{"compound": "tetragonal CaRh2Si2", "space_group": "#139", "method": "GGA-PBEsol", "theoretical density [g/cm^3]": 6.15, "D(EF) [per eV per atom]": 0.30}
{"compound": "rhombohedral LiHf3N4", "space_group": "#166", "method": "r²SCAN", "theoretical density [g/cm^3]": 10.76, "energy relative to competing phases [meV/atom]": 80, "cohesive energy Ec [eV per atom]": 6.72, "D(EF) [per eV per atom]": 0.14}
{"compound": "tetragonal lutetium tantalate", "space_group": "#141", "measured": "LuTaO4 (phase not stated): density = 9.75 g/cm³", "method": "r²SCAN", "theoretical density [g/cm^3]": 8.26, "cohesive energy Ec [eV per atom]": 7.31}
{"compound": "RbMoO2N", "space_group": "Cm", "method": "r²SCAN", "theoretical density [g/cm^3]": 4.64, "energy relative to competing phases [meV/atom]": 136, "cohesive energy Ec [eV per atom]": 4.96}
{"compound": "tetragonal Li2PtH2", "space_group": "#139", "method": "r²SCAN", "theoretical density [g/cm^3]": 7.08, "energy relative to competing phases [meV/atom]": -28, "cohesive energy Ec [eV per atom]": 3.25, "D(EF) [per eV per atom]": 0.08}
{"compound": "SrIn3", "space_group": "Pm-3m", "method": "r²SCAN", "theoretical density [g/cm^3]": 6.40, "energy relative to competing phases [meV/atom]": 100, "cohesive energy Ec [eV per atom]": 2.63, "D(EF) [per eV per atom]": 0.45}
{"compound": "tetragonal Li5Au5Zn6In4", "space_group": "#82", "method": "r²SCAN", "theoretical density [g/cm^3]": 9.55, "energy relative to competing phases [meV/atom]": 28, "cohesive energy Ec [eV per atom]": 2.53, "D(EF) [per eV per atom]": 0.20}
{"compound": "orthorhombic RbBa(CO3)F", "space_group": "#44", "method": "r²SCAN", "theoretical density [g/cm^3]": 3.83, "energy relative to competing phases [meV/atom]": 17, "cohesive energy Ec [eV per atom]": 5.39}